Computed values

Formula; Space group; System; Theory; Result
Hg2Cd5S7; I-4m2; -; DFT (PBEsol); lowest optical phonon frequency at Γ (imaginary shown as negative) 24.22 cm⁻¹
CuTiN2; Pnma; -; PET-OMat-S (machine-learned potential); lowest optical phonon frequency at Γ (imaginary shown as negative) 41.58 cm⁻¹
Zr3Ir2PdZnIn2; Amm2; -; MACE-MPA-0 (machine-learned potential); lowest optical phonon frequency at Γ (imaginary shown as negative) 69.83 cm⁻¹
CaPbTe2; P4/mmm; -; PET-MAD-S 1.6 (machine-learned potential); lowest optical phonon frequency at Γ (imaginary shown as negative) 33.82 cm⁻¹
NbIr2Al3; P4/mmm; -; PET-OMat-S (machine-learned potential); lowest optical phonon frequency at Γ (imaginary shown as negative) 85.10 cm⁻¹
MnFe2Co3; C2/m; -; MEAM (force field); lowest optical phonon frequency at Γ (imaginary shown as negative) 85.13 cm⁻¹
C4H5N3Se5; P-1; -; HSE06+D3(BJ); lowest optical phonon frequency at Γ (imaginary shown as negative) 26.43 cm⁻¹
Ni8Al; I4/mmm; -; DFT (PBEsol); lowest optical phonon frequency at Γ (imaginary shown as negative) 186.2 cm⁻¹
BaZnGe2O6; R-3; -; MACE-MPA-0 (machine-learned potential); lowest optical phonon frequency at Γ (imaginary shown as negative) 60.99 cm⁻¹
TaIr2Al5; I4/mmm; -; PET-OMat-S (machine-learned potential); lowest optical phonon frequency at Γ (imaginary shown as negative) 91.42 cm⁻¹
orthorhombic iron diselenide; -; -; DFT (PBEsol); lowest optical phonon frequency at Γ (imaginary shown as negative) 148.9 cm⁻¹
Mg3Y2Co2; C2/m; -; MACE-MPA-0 (machine-learned potential); lowest optical phonon frequency at Γ (imaginary shown as negative) 109.4 cm⁻¹
Cu4Ag2Al9; P-1; -; EAM (force field); lowest optical phonon frequency at Γ (imaginary shown as negative) 74.86 cm⁻¹
CsLiZrF6; P312; -; PET-MAD-S 1.6 (machine-learned potential); lowest optical phonon frequency at Γ (imaginary shown as negative) 51.12 cm⁻¹
Pd5Pt; P-62m; -; MACE-MPA-0 (machine-learned potential); lowest optical phonon frequency at Γ (imaginary shown as negative) 62.39 cm⁻¹
TiMo4Cu; F-43m; -; MACE-MPA-0 (machine-learned potential); lowest optical phonon frequency at Γ (imaginary shown as negative) 17.71 cm⁻¹
CoPdAuAgSn4; Cm; -; PET-OMat-S (machine-learned potential); lowest optical phonon frequency at Γ (imaginary shown as negative) 53.38 cm⁻¹
Co2CuAl; P4/mmm; -; EAM (force field); lowest optical phonon frequency at Γ (imaginary shown as negative) 161.3 cm⁻¹
Ba3SeO6; R-3; -; SevenNet-l3i5 (machine-learned potential); lowest optical phonon frequency at Γ (imaginary shown as negative) 72.28 cm⁻¹
Ti2CrRuN4; P3m1; -; SevenNet-0 (machine-learned potential); lowest optical phonon frequency at Γ (imaginary shown as negative) 12.07 cm⁻¹
Mg5ZnS2Te4; P3m1; -; SOGGA; "lowest optical phonon frequency at Γ (imaginary shown as negative) 21.50 cm⁻¹; average ε∞ 5.771; polarization-averaged long-wavelength refractive index 2.402"
AlIn2N2P; Imm2; -; DFT (PBEsol); lowest optical phonon frequency at Γ (imaginary shown as negative) 105.7 cm⁻¹
C4H12F4O2Se2Sn2; P-1; at p = 2 GPa; PET-OMat-S+D3(BJ) (machine-learned potential); lowest optical phonon frequency at Γ (imaginary shown as negative) 56.49 cm⁻¹
Ni5CuAl4; P4/mmm; -; BEEF-vdW; lowest optical phonon frequency at Γ (imaginary shown as negative) 95.62 cm⁻¹